Simulation summary

- La3W2N6 in I4/mmm, La(i)×, 33 atoms per supercell, pure elements as reference: HSE06 (remark: doubtful: it includes the strain energy of another functional's geometry) formation energy E_f 4.21 eV